1. cubic HfTi (Pm-3m): PET-OMAD-S (machine-learned potential) energy relative to the C2 structure 104.0 meV/atom
2. high quartz (silica): BKS (force field) energy relative to the C2 structure -209.0 meV/atom